Simulation summary

Compound  Case  Method  Remark  Result
La at the Mo/α-Al2O3 coincidence phase boundary, (110) plane of Mo against the Al-terminated (0001) plane of α-Al2O3  solute replacing the most open Mo atom, one per 0.77 nm², 11:4 surface-cell coincidence, 7.1° rotation, strain on Al2O3 2.4% and -3.9%  DFT (r2SCAN)  not checked against measurements; an idealized interface, with no sites tried inside the Al2O3; the cell's two interfaces act on each other across the thin layer; a lower, rearranged form isn't counted; the solute relaxes over 1 Å off that site  segregation energy relative to a substitutional site in bulk Mo (negative = favorable segregation) -2.95 eV
V at the coincidence interface of Mo(110) with β-Si3N4(0001)  one solute atom per 1.05 nm², matched at 15:2 surface cells, rotated by 19.5°, Si3N4 strained by 3.6% and 1.5%  DFT (PBEsol)  not checked against measurements; an idealized interface, with no sites tried inside the Si3N4  min E_seg vs. substitutional solute in bulk Mo (E_seg < 0: segregation favored) -0.25 eV
Sc at the Σ17 (530)[001] STGB in bcc Mo  Γ = 1/0.87 atoms/nm²  DFT (PBEsol)  the same calculation in r2SCAN missed its lab check  min E_seg vs. substitutional solute in bulk Mo (E_seg < 0: segregation favored) -0.39 eV